DFT results

VRuAg2 (P4/nmm) was studied in r2SCAN, where its mean Bader basin volume V_Bader of V equals 9.9 Å³, its mean Bader basin volume V_Bader of Ru equals 17.4 Å³ and its mean Bader basin volume V_Bader of Ag equals 17.2 Å³.
Ho7Au2Te2 (C2/m) was studied in r2SCAN, where its mean Bader basin volume V_Bader of Ho equals 21.1 Å³, its mean Bader basin volume V_Bader of Au equals 37.2 Å³ and its mean Bader basin volume V_Bader of Te equals 38.5 Å³.
Within r2SCAN, La2CuAg3 (Fmmm) is found to have a mean Bader basin volume V_Bader of La of 23.5 Å³, a mean Bader basin volume V_Bader of Cu of 20.5 Å³ and a mean Bader basin volume V_Bader of Ag of 25.2 Å³.
La2MgGa3 (Fmmm) was studied in r2SCAN, where its mean Bader basin volume V_Bader of La equals 25.5 Å³, its mean Bader basin volume V_Bader of Mg equals 9.9 Å³ and its mean Bader basin volume V_Bader of Ga equals 29.5 Å³.
Within r2SCAN, Bi6Ti3RuO18 (P1) is found to have a mean Bader basin volume V_Bader of Bi of 17.6 Å³, a mean Bader basin volume V_Bader of Ti of 7.2 Å³, a mean Bader basin volume V_Bader of Ru of 9.4 Å³ and a mean Bader basin volume V_Bader of O of 12.6 Å³.
Within r2SCAN, SrMg2Zn2Sn2 (R-3m) is found to have a mean Bader basin volume V_Bader of Sr of 22.0 Å³, a mean Bader basin volume V_Bader of Mg of 6.8 Å³, a mean Bader basin volume V_Bader of Zn of 22.7 Å³ and a mean Bader basin volume V_Bader of Sn of 42.5 Å³.
GdY2Mg3Ru2Pt (Amm2) was studied in r2SCAN, where its mean Bader basin volume V_Bader of Gd equals 18.9 Å³, its mean Bader basin volume V_Bader of Y equals 16.5 Å³, its mean Bader basin volume V_Bader of Mg equals 6.9 Å³, its mean Bader basin volume V_Bader of Ru equals 36.5 Å³ and its mean Bader basin volume V_Bader of Pt equals 40.1 Å³.
Within r2SCAN, Co6NiAs4 (P-6m2) is found to have a mean Bader basin volume V_Bader of Co of 10.6 Å³, a mean Bader basin volume V_Bader of Ni of 12.0 Å³ and a mean Bader basin volume V_Bader of As of 14.9 Å³.
Li6ZnI8 (Fm-3m) was studied in r2SCAN+rVV10, where its mean Bader basin volume V_Bader of Li equals 4.1 Å³, its mean Bader basin volume V_Bader of Zn equals 13.4 Å³ and its mean Bader basin volume V_Bader of I equals 47.2 Å³.
BaRh2AsP (Cmcm) was studied in r2SCAN, where its mean Bader basin volume V_Bader of Ba equals 26.2 Å³, its mean Bader basin volume V_Bader of Rh equals 17.6 Å³, its mean Bader basin volume V_Bader of As equals 22.4 Å³ and its mean Bader basin volume V_Bader of P equals 19.6 Å³.
Pd6PtAg5 (Immm) was studied in r2SCAN, where its mean Bader basin volume V_Bader of Pd equals 16.0 Å³, its mean Bader basin volume V_Bader of Pt equals 17.7 Å³ and its mean Bader basin volume V_Bader of Ag equals 15.3 Å³.
Pd2Se3 (Pmmn) was studied in r2SCAN+rVV10, where its mean Bader basin volume V_Bader of Pd equals 18.4 Å³ and its mean Bader basin volume V_Bader of Se equals 26.8 Å³.
Within r2SCAN, Cu2PdSe3 (C2/m) is found to have a mean Bader basin volume V_Bader of Cu of 13.1 Å³, a mean Bader basin volume V_Bader of Pd of 16.1 Å³ and a mean Bader basin volume V_Bader of Se of 24.5 Å³.
Within r2SCAN+rVV10, C16H12Cl2HgN4O2 (P-1) is found to have a mean Bader basin volume V_Bader of Hg of 21.4 Å³, a mean Bader basin volume V_Bader of C of 9.4 Å³, a mean Bader basin volume V_Bader of O of 18.1 Å³, a mean Bader basin volume V_Bader of N of 13.8 Å³, a mean Bader basin volume V_Bader of H of 5.5 Å³ and a mean Bader basin volume V_Bader of Cl of 31.0 Å³.
BaIn2Te2Se2 (Cccm) was studied in r2SCAN+rVV10, where its mean Bader basin volume V_Bader of Ba equals 28.6 Å³, its mean Bader basin volume V_Bader of In equals 21.4 Å³, its mean Bader basin volume V_Bader of Te equals 44.5 Å³ and its mean Bader basin volume V_Bader of Se equals 38.1 Å³.
Within r2SCAN, Y2Cu2Sn (Cmmm) is found to have a mean Bader basin volume V_Bader of Y of 16.4 Å³, a mean Bader basin volume V_Bader of Cu of 19.7 Å³ and a mean Bader basin volume V_Bader of Sn of 33.8 Å³.
Within r2SCAN, Ag3Mn3TiS8 (R-3m) is found to have a mean Bader basin volume V_Bader of Ag of 17.8 Å³, a mean Bader basin volume V_Bader of Mn of 10.2 Å³, a mean Bader basin volume V_Bader of Ti of 8.9 Å³ and a mean Bader basin volume V_Bader of S of 23.0 Å³.
Within r2SCAN, AgPt2S4 (Fd-3m) is found to have a mean Bader basin volume V_Bader of Ag of 22.2 Å³, a mean Bader basin volume V_Bader of Pt of 16.6 Å³ and a mean Bader basin volume V_Bader of S of 20.0 Å³.
C6H7Br4NTi (P21/c) was studied in r2SCAN+rVV10, where its mean Bader basin volume V_Bader of N equals 12.1 Å³, its mean Bader basin volume V_Bader of H equals 6.3 Å³, its mean Bader basin volume V_Bader of Ti equals 9.4 Å³, its mean Bader basin volume V_Bader of C equals 10.7 Å³ and its mean Bader basin volume V_Bader of Br equals 37.7 Å³.
Within r2SCAN, KNi2Se3 (R-3m) is found to have a mean Bader basin volume V_Bader of K of 22.4 Å³, a mean Bader basin volume V_Bader of Ni of 13.4 Å³ and a mean Bader basin volume V_Bader of Se of 29.5 Å³.
Within r2SCAN, Mg2ZrIr2 (Cmmm) is found to have a mean Bader basin volume V_Bader of Mg of 10.5 Å³, a mean Bader basin volume V_Bader of Zr of 11.7 Å³ and a mean Bader basin volume V_Bader of Ir of 30.1 Å³.
Within r2SCAN, HfNbMn (Imma) is found to have a mean Bader basin volume V_Bader of Hf of 16.6 Å³, a mean Bader basin volume V_Bader of Nb of 19.7 Å³ and a mean Bader basin volume V_Bader of Mn of 17.0 Å³.
TbCoSi2 (Cmcm) was studied in r2SCAN, where its mean Bader basin volume V_Bader of Tb equals 16.1 Å³, its mean Bader basin volume V_Bader of Co equals 14.6 Å³ and its mean Bader basin volume V_Bader of Si equals 16.9 Å³.
Within r2SCAN, Fe2Rh9Cu (P4/mmm) is found to have a mean Bader basin volume V_Bader of Fe of 9.8 Å³, a mean Bader basin volume V_Bader of Rh of 14.6 Å³ and a mean Bader basin volume V_Bader of Cu of 10.4 Å³.
Within r2SCAN, BaPt6B2 (P6/mmm) is found to have a mean Bader basin volume V_Bader of Ba of 21.9 Å³, a mean Bader basin volume V_Bader of Pt of 20.3 Å³ and a mean Bader basin volume V_Bader of B of 6.0 Å³.
Within r2SCAN+rVV10, Ti3TaSe8 (R-3m) is found to have a mean Bader basin volume V_Bader of Ti of 9.6 Å³, a mean Bader basin volume V_Bader of Ta of 13.2 Å³ and a mean Bader basin volume V_Bader of Se of 28.8 Å³.
Ta4GaC3 (P63/mmc) was studied in r2SCAN, where its mean Bader basin volume V_Bader of Ta equals 12.2 Å³, its mean Bader basin volume V_Bader of Ga equals 18.8 Å³ and its mean Bader basin volume V_Bader of C equals 11.2 Å³.
La6SbAs3Se2 (C2/m) was studied in r2SCAN+rVV10, where its mean Bader basin volume V_Bader of La equals 23.4 Å³, its mean Bader basin volume V_Bader of Sb equals 42.1 Å³, its mean Bader basin volume V_Bader of As equals 35.5 Å³ and its mean Bader basin volume V_Bader of Se equals 34.7 Å³.
SrMg3Rh (Pm-3m) was studied in r2SCAN, where its mean Bader basin volume V_Bader of Sr equals 23.9 Å³, its mean Bader basin volume V_Bader of Mg equals 12.3 Å³ and its mean Bader basin volume V_Bader of Rh equals 67.9 Å³.
Y8MnIn3 (P63mc) was studied in r2SCAN, where its mean Bader basin volume V_Bader of Y equals 20.6 Å³, its mean Bader basin volume V_Bader of Mn equals 40.5 Å³ and its mean Bader basin volume V_Bader of In equals 44.4 Å³.
TaV5C3 (C2/m) was studied in r2SCAN, where its mean Bader basin volume V_Bader of Ta equals 15.3 Å³, its mean Bader basin volume V_Bader of V equals 10.9 Å³ and its mean Bader basin volume V_Bader of C equals 11.5 Å³.
Mg2In2Se5 (P-3m1) was studied in r2SCAN+rVV10, where its mean Bader basin volume V_Bader of Mg equals 6.2 Å³, its mean Bader basin volume V_Bader of In equals 20.6 Å³ and its mean Bader basin volume V_Bader of Se equals 35.3 Å³.